Crystal	Space group	Case	Functional	Remark	Result
(001) Ti2Pd5 surface	C2/c	10.6-Å-thick slab	r2SCAN meta-GGA	-	workfunction 4.1 eV
YLuO3	Pnma	-	r2SCAN meta-GGA	-	photon energy at which the absorption coefficient reaches 10 μm⁻¹ 5.703 eV; reflectivity R(λ = 589 nm) 12.29 %; 589 nm refractive index 2.080; k at 589 nm 0.000; 193 nm refractive index 2.873; k at 193 nm 0.821
wolframite-type ScTaO4	-	Hf incorporated on the Ta sublattice, 1 of 4 replaced	MS1	-	calculated largest Eg near the Fermi energy 4.217 eV; calculated HOMO-LUMO gap 0.000 eV
MgCuSb	P63mc	(10-10) surface, 11.2 Å film	r2SCAN meta-GGA	-	DOS within ~0.2 eV of EF 0.160 states/eV per atom
(010) AgInZrTe3 surface	P21/m	4.1-Å-thick slab	mBEEF	doubtful: it includes the strain energy of another functional's geometry	surface energy per unit area 0.2 J m-2
(0001) Mg3BN3 surface	P63/m	4.5-Å-thick slab	MVS	-	calculated direct band gap 2.934 eV
TiPd12Sn3	P4/mmm	Sb incorporated on the Sn sublattice (site 2 of 2), 1 of 6 replaced	r2SCAN meta-GGA	-	DOS within ~0.4 eV of EF 0.301 states/eV per atom
Pb4SnSSe4	C2/m	(110) surface, 8.1 Å film	HSE06 hybrid DFT	-	CBM depth below vacuum 3.4 eV